Simulation summary

Formula	Space group	Case	Functional	Remark	Result
Ge2AlTaO6	-	point defect Cu_Ge in a sheet, substituted fraction x = 1/6	LDA+U	doubtful: the moment doesn't fit the electron count, so bands are partly filled on this k-mesh	net spin moment of the cell 0.869 μB; largest spin moment on one atom 0.356 μB
Mn5B2Ge	Fmmm	neutral point defect B_Ge, 32-atom cell, μi = μi(pure element)	DFT (PBEsol)	-	formation energy -0.24 eV
thallium cobalt trichloride (TlCoCl3)	P6_3/mmc	(10-10)-oriented surface, film 17.6 angstroms in thickness	WC	-	net magnetic moment 0.60 μB/atom
Pt9AlSn2	P4/mmm	point defect Co_Pt (site 3 of 4), substituted fraction x = 1/36	r²SCAN+rVV10	doubtful: it includes the strain energy of another functional's geometry	substitution energy 0.56 eV
InCu5Ga2	I4/mmm	-	mBEEF	doubtful: it includes the strain energy of another functional's geometry	energy of mixing from In3Ga and Cu3Ga in the Pm-3m structure 88.42 meV/atom
In4P3As	R3m	(11-20)-oriented surface, film 4.2 angstroms in thickness	DFT (PBEsol)	-	ionization energy 5.32 eV
Hf3S5Te	P3m1	point defect Cl_S (site 3 of 5), substituted fraction x = 1/20	DFT (r2SCAN)	doubtful: it includes the strain energy of another functional's geometry	substitution energy 0.19 eV
Ba2AuP	-	slab model of the (110) surface, ~8 Å thick, indexed on the ordered crystal's axes, outermost P replaced by As	DFT (PBEsol)	-	electron affinity 2.79 eV
RhCu2Al3	P4/mmm	(101) surface, 11.4 Å film	TM	-	calculated band gap 0.00 eV
RhNiAl2	Fm-3m	(110) surface, 4.1 Å film	DFT (PBEsol)	-	density of states within about 0.2 eV of the Fermi level 0.597 states/eV per atom
BaSr4Ca	P4/mmm	(110)-oriented surface, film 10.0 angstroms in thickness	DFT (r2SCAN)	doubtful: the cells may differ in a second way, such as a distortion that only some of them made, so their differences needn't come from the stated change	density of states within about 0.2 eV of the Fermi level 1.434 states/eV per atom
BaAlGeF	P4/nmm	neutral Cu interstitial, 32-atom cell	r²SCANh	-	calculated gap between filled and empty levels 0.000 eV
Bi2Sb2Se3Te3	-	neutral Sb-on-Te antisite (3-fold site) in a sheet, 20-atom cell	hybrid DFT (HSE06)	-	height between the outermost atoms 7.804 Å; mean outward shift of the defect site's first shell of neighbours -0.101 Å; largest shift of a host atom 0.394 Å
Hf3Zr2Ge3	P63/mcm	Ta substituting for Zr, 1 in 8	hybrid DFT (HSE06)	-	density of states within about 0.4 eV of the Fermi level 0.371 states/eV per atom
Co2PdNiTe6	R3	neutral Co vacancy (next to 1 Pd and 6 Te), 30-atom cell	SG4	-	density of states within about 0.4 eV of the Fermi level 0.654 states/eV per atom
Fe2Co3Ge	P-3m1	-	PET-OMat-S (machine-learned potential)	without LO-TO splitting	highest zone-center phonon frequency 254 cm-1